Simulation summary

Compound & Space group & Theory & Result \\
\hline
Mg14AgIn & P4/mmm & r2SCAN meta-GGA & electrons per atom (filled shells, Ag 4d) 9.9; band centre from the Fermi level (filled shells, Ag 4d) -5.17 eV; electrons per atom (filled shells, In 5s) 1.7; band centre from the Fermi level (filled shells, In 5s) -5.75 eV; electrons per atom (filled shells, In 5p) 3.8; band centre from the Fermi level (filled shells, In 5p) -2.73 eV \\
C14H18N2O & P-1 & r2SCAN+rVV10 shifted to the HSE06 gap & refractive index at 589 nm (at 44° from a) 1.56; refractive index at 589 nm (at 28° from c) 1.78; refractive index at 589 nm (at 29° from b) 2.15 \\
SrZnSi & P63/mmc & r2SCAN meta-GGA & field gradient Vzz (Zn) 10.9 ×10²¹ V/m²; field gradient's asymmetry (Zn) 0.00; quadrupole coupling size (Zn) 32.2 MHz; highest NQR line (Zn) 9.66 MHz; field gradient Vzz (Si) -0.24 ×10²¹ V/m²; field gradient's asymmetry (Si) 0.00 \\
Ca6P2NS & P21/c & r2SCAN meta-GGA & magnetisation 0.049 T; spin polarisation at Fermi level 99 % \\